Calculations on trigonal Fr1 K1 Na1 Sb1 in #164 (in the FrRbNaSb lattice) with PBEsol yield a bulk modulus of 8 GPa.
Calculations on orthorhombic Ir5 Ni1 in #65 with SevenNet-l3i5 (machine-learned potential) yield a bulk modulus of 319 GPa.
Calculations on RhAg3Cu4 in I4/mmm with r2SCAN yield a bulk modulus of 142 GPa.
With MACE-MPA-0 (machine-learned potential), we obtain for Sc4Co2Cu in R-3m a bulk modulus of 82 GPa.
With SevenNet-l3i5 (machine-learned potential), we obtain for monoclinic Nb3 Ta8 in #12 a bulk modulus of 192 GPa.
With PET-MAD-S 1.6 (machine-learned potential), we obtain for Nb2Sn3Ge in Fdd2 a bulk modulus of 105 GPa.
With MACE-MPA-0 (machine-learned potential), we obtain for tetragonal Al5 N4 P1 in #119 a bulk modulus of 163 GPa.
With PBEsol, we obtain for monoclinic Cu2 S2 Se1 Si1 in #9 a bulk modulus of 87 GPa.
Calculations on GaBN2 in P-4m2 with optB88-vdW yield a bulk modulus of 241 GPa.
With r2SCAN, we obtain for hexagonal Mg3 N3 P1 in #194 (in the Mg3BN3 lattice) a bulk modulus of 128 GPa.
Calculations on trigonal Al2 As5 In4 Sb1 in #156 with GAM yield a bulk modulus of 42 GPa.
With r2SCAN, we obtain for trigonal Sn2 Sr1 Te3 in #164 a bulk modulus of 40 GPa.